We ran r²SCAN on fcc Cu Σ11 (113)[1-10] symmetric tilt grain boundary containing Al solute (optimal segregation site, A = 0.85 nm² per solute atom) and found that its shortest Al–Cu interatomic distance involving the solute is 2.54 Å, its Bader charge of solute Al is 1.63 e and its Voronoi volume of the Al solute is 12.4 Å^3.